First-principles data

When Sn2CuAu (space group P-3m1) is calculated with PBE (remark: doubtful: the cell and its end members may not have kept one structure), the energy of mixing from SnCu and SnAu in the P63/mmc structure is -13.90 meV/atom.